formula & case & method & remark & energy of the +3/+2 transition level relative to the valence-band edge of In$_{0.5}$Ga$_{0.5}$As [eV] & (+3/+2) charge transition level below the CBM of In$_{0.5}$Ga$_{0.5}$As [eV] & E$_{t}$ − E$_{v}$ (+3/+2), a-Al$_{2}$O$_{3}$ [eV] & E$_{c}$ − E(+3/+2), amorphous Al$_{2}$O$_{3}$ [eV] \\
\hline
vacancy on the Ga site near the interface of Al$_{2}$O$_{3}$ and In$_{0.5}$Ga$_{0.5}$As (110) & in In$_{0.5}$Ga$_{0.5}$As, 9.1 Å off interface 2, lower face (110) of In$_{0.5}$Ga$_{0.5}$As against Al$_{2}$O$_{3}$, bonded to 4 As & HSE06 & one site in one model; a metastable level; the defect moves or rebonds away from this site; this method missed its lab check & 0.11 & 0.41 & 3.48 & 1.96 \\